Computed values

At the ωB97X-D3(BJ) level, gaseous Y(NCO)3⁺ (doublet, cation of: tris(isocyanato)yttrium) shows a shortest Y-N distance (center to ligand) of 2.060 Å, a longest Y-N distance (center to ligand) of 2.185 Å, a smallest N-Y-N angle of 68 degrees and a largest N-Y-N angle of 116 degrees.